DFT results

crystal, space group, method, formation enthalpy [eV atom⁻¹]
NiAgBi2, P-3m1, r2SCAN, 0.05
Ni2Pt2Cu, Immm, r2SCAN, -0.11
NaSr2AcF8, Pmmm, r2SCAN, -4.07
NaTa2Te4, C2/m, r2SCAN+rVV10, -0.58
YTi3Bi4, Fmmm, r2SCAN, -0.48
AgRhO3, Pmma, r2SCAN, -0.57
Zr3Pd2Al7, R-3m, r2SCAN, -0.72
calcium tellurate, P21/c, r2SCAN, -1.93
Mg2MnVN4, Pmn21, r2SCAN, -0.94
BaPtSn2, R-3m, r2SCAN, -0.80
VIrPd2, Ama2, r2SCAN, -0.28
Hg3VTe2F6, C2/m, r2SCAN+U, -1.84
Ra2ZrTiO6, Fm-3m, r2SCAN, -3.40
Sr4GaAl3, Pmm2, r2SCAN, -0.28
ScGa4, Imma, r2SCAN, -0.34
ZrTi2Ta, P4/mmm, r2SCAN, 0.06